Calculated properties

Q: What does r2SCAN+rVV10 give for one triplet O2 molecule in MgSiO₃ in the amorphous state (at one cell's bottleneck, in a ring of 2 Mg, 4 Si and 6 O atoms, centred 1.97 Å from the nearest atom of the undisturbed glass, closest contact O to O 2.25 Å, at the transition state) (remark: a learned potential made the glass; bonds of the glass change; the search can miss sites where the gas takes an electron or reacts; a lower path may be missing)?
A: The Bader charge of the molecule is -0.24 e, the share of the free molecule's spin that stays on it is 0.90, the bond length in the molecule is 1.237 Å, the largest displacement of an atom of the glass is 0.51 Å and the strain energy of the glass is 1.10 eV.

Q: What does r2SCAN+rVV10 give for one CO2 molecule in TiSi₂O₆ in the amorphous state (at one cell's lowest site, centred 3.05 Å from the nearest atom of the undisturbed glass, closest contact O to O 3.04 Å, at rest) (remark: a learned potential made the glass; for the intact gas, which may also react with the glass)?
A: The Bader charge of the molecule is -0.02 e, the longest bond length in the molecule is 1.169 Å, the largest displacement of an atom of the glass is 0.05 Å and the strain energy of the glass is 0.01 eV.